DFT results

- Cs4PtO4 in C2/m, biaxial ε_∥ = -3%, (001) plane: BLYP DOS within ~0.2 eV of E_F 1.241 states/eV per atom
- La2Pd4Al3Si in P-4m2: PBEsol (remark: doubtful) DOS within ~0.2 eV of E_F 0.651 states/eV per atom
- IrRu5 in Cmmm, -3% biaxial strain in the (001) plane: r²SCAN DOS within ~0.2 eV of E_F 0.931 states/eV per atom, elastic strain energy 48.57 meV/atom, direction-averaged in-plane stress σ_ip (positive for tension) -19.30 GPa
- TiNbCd8 in P4/m: HSE06 DOS within ~0.2 eV of E_F 0.286 states/eV per atom, near-E_F spin polarization -37.44 %, maximum atom-resolved spin moment 1.904 μ_B
- ordered Au3In0.5Al0.5 in P4/mmm: r²SCAN DOS within ~0.2 eV of E_F 0.302 states/eV per atom
- HfNb2MoAs4 in Pmm2, fixed TaNb2MoAs4 cell: PBEsol (remark: doubtful: the average over energy may be far from the value at the Fermi level itself, and can even change the other way) DOS within ~0.2 eV of E_F 0.282 states/eV per atom
- ScTaAu8 in P4/m: HSE06 DOS within ~0.2 eV of E_F 0.236 states/eV per atom
- BaSrAu4Sn4 in P4mm: PBEsol (remark: doubtful: the k-mesh, or the interpolation on it, may be too coarse) DOS within ~0.2 eV of E_F 0.459 states/eV per atom